Computed values

Compound, Symmetry, System, Functional, "κ_L,a [W m-1 K-1]", Lattice contribution to the b-axis thermal conductivity [W m-1 K-1], LTC along the c-axis [W m-1 K-1]
PdVF₆ (palladium vanadium fluoride), P1̄, at T = 600 K, r2SCAN+U, 2.5, 2.5, 3.0